Calculated properties

PBEsol ΔSCF on r2SCAN+rVV10 geometries gives an Al atom (in C4H10AlO; bonded to O and C, and to 2 O of the surface) of the adsorbed product of the step O-H* + AlMe2(OiPr) → O-AlMe(OiPr)* + CH4 on amorphous HfO2 with 6.7 OH per nm² (coverage 0.84 per nm²) (remark: its lab check passed, but had no case like this; one small patch, and a learned potential made the glass; its calibration, in a metal, may not carry over; the product may have lower forms) a binding energy Eb of the aluminum 2p3/2 level with respect to the vacuum level of the surface without adsorbates (calibrated to one measured line) of 77.81 eV.
r2SCAN+rVV10 gives the reaction O-AlMeCl* + OH → O-AlCl(OH)* + Me (ligand's substitution by a radical; following O-H* + AlMe2Cl → O-AlMeCl* + CH4; the grafted Al is bonded to one O and one OH of the surface) on α-cristobalite SiO2(101) with 4.9 single silanols per nm² (1.63 nm² cell) (remark: the saddle may be that of another motion) a transition-state interatomic distance of the Al–O bond made in the reaction of 1.73 angstrom, a R(Al-C) in the transition-state geometry, bond broken of 2.31 angstrom and a lower bound on the size of the imaginary frequency along the reaction coordinate at the TS of 55 cm^-1.